Zr6BI12 (R-3, #148) by DFT (LDA) -> near-Fermi-level density of states (DOS, window half-width ≈ 0.4 eV) 0.193 states/eV per atom
SnGe4 (I41/a, #88), In_{Sn}, substituted fraction x = 1/6 by LDA+SOC -> near-Fermi-level density of states (DOS, window half-width ≈ 0.4 eV) 0.153 states/eV per atom
TaNi2Al3 (P4/mmm, #123), neutral V_{Ni}, 24-atom supercell by BEEF-vdW -> near-Fermi-level density of states (DOS, window half-width ≈ 0.4 eV) 0.364 states/eV per atom
Ta2Mo2S5Se3 (P3m1, #156) by r2SCAN+SOC -> near-Fermi-level density of states (DOS, window half-width ≈ 0.4 eV) 0.339 states/eV per atom